La2PdRh (Pm) by LAK -> density of states N(E) averaged over approximately E_F ± 0.4 eV 0.577 states/eV per atom
Au3 Ca2 Ga4 Rh1 (P-4m2), neutral rhodium-on-gold antisite (Rh_Au) (5-fold site), 30-atom cell by GGA-PBEsol -> density of states N(E) averaged over approximately E_F ± 0.4 eV 0.434 states/eV per atom
Cl4 O1 Re1 (I4) by optB86b-vdW -> calculated energy separation between the highest filled and lowest empty states 0.181 eV
CsAgTeCl6 (P312), (11-20) surface, 6.9 Å film by GGA-PBEsol -> mean NN distance 2.489 Å, slab thickness between the outermost nuclei 6.125 Å, shortest interatomic distance 2.298 Å
Ag3 O2 (R-3m) by MACE-MPA-0 (machine-learned potential) -> volume per atom 17.7 A^3/atom
monoclinic CoGeO3, (001) surface, 9.9 Å film by r²SCAN -> magnetic moment per atom 0.60 μB per atom
In4 N1 P3 (R3m) by r²SCAN -> cell parameter a 4.021 Å, c lattice constant 79.14 Å
Ca4 Ir1 Zn1 (C2/c), (001) surface, 5.5 Å film by LDA -> surface energy per unit area 0.74 J/m^2